Crystal	Symmetry	Theory	Result
LiSr3Be3(BO3)3F4	R3m, No. 160	r2SCAN	mean Bader charge (Li) 0.92 e; mean Bader charge (Sr) 1.70 e; mean Bader charge (Be) 1.76 e; mean Bader charge (B) 2.41 e; mean Bader charge (O) -1.66 e; mean Bader charge (F) -0.89 e
K4Pa3USe8	R-3m	r2SCAN+rVV10	nearest neighbours (Pa–Se) 2.93 Å; nearest neighbours (U–Se) 2.94 Å; nearest neighbours (K–Se) 3.25 Å
Sc3SeI4Cl3	P3m1, No. 156	r2SCAN+SOC	valence spin splitting 5 meV; valence spin splitting coefficient α 0.06 eV Å; conduction spin splitting 0.00 meV
HfRhPt	P63/mmc, No. 194	r2SCAN	formation energy -0.99 eV per atom